First-principles data

Formula  Symmetry  System  Theory  Result
SnPbO₃  Amm2, no. 38  -1% [001] uniaxial strain  DFT-PBE  energy difference ΔE with respect to the unstrained lattice 0.760 meV/atom; tension-positive uniaxial stress -1.585 GPa
ordered MoS₀.₂₅SeTe₀.₇₅  P3m1, no. 156  (0001)-plane biaxial strain: +3%, cell clamped out of plane  PET-OMat-S+D3(BJ) (machine-learned potential)  energy difference ΔE with respect to the unstrained lattice 22.95 meV/atom; mean in-plane stress σ∥ (positive = tensile) 5.492 GPa
Bi₂Sn₂Ni₃  Cm, no. 8  (010)-plane biaxial strain: -3%, cell clamped out of plane  DFT (LDA)  energy difference ΔE with respect to the unstrained lattice 26.86 meV/atom; mean in-plane stress σ∥ (positive = tensile) -8.587 GPa
ordered InP₀.₄As₀.₆  Imm2, no. 44  (010)-plane biaxial strain: +2%, cell clamped out of plane  DFT-r2SCAN  energy difference ΔE with respect to the unstrained lattice 9.675 meV/atom; mean in-plane stress σ∥ (positive = tensile) 2.698 GPa
Zr2Pd5Zn5  Cm  -1.6% biaxial strain in the (001) plane  PET-OMat-S (machine-learned potential)  energy difference ΔE with respect to the unstrained lattice 5.265 meV/atom; mean in-plane stress σ∥ (positive = tensile) -3.345 GPa
Mg₆N₂PSb  P4/mmm, no. 123  -3.6% strain along [110], no Poisson relaxation  SevenNet-0 (machine-learned potential)  energy difference ΔE with respect to the unstrained lattice 8.853 meV/atom; tension-positive uniaxial stress -5.272 GPa
GeSe  -  nanosheet, both in-plane lattice constants changed by +1.6%  PET-OMAD-S (machine-learned potential)  energy difference ΔE with respect to the unstrained lattice 3.911 meV/atom; mean in-plane stress (σxx + σyy)/2 (negative in compression) 0.927 N/m
ordered W₀.₂₅Mo₀.₇₅S₀.₅Te₁.₅  Imm2, no. 44  -2.25% strain along [100], no Poisson relaxation  rev-vdW-DF2  energy difference ΔE with respect to the unstrained lattice 6.160 meV/atom; tension-positive uniaxial stress -3.705 GPa